[HSE06] Ca₂ZnNAs (P2₁/m), (010) surface plane, 5.7-Å-thick slab: surface energy = 1.06 J/m2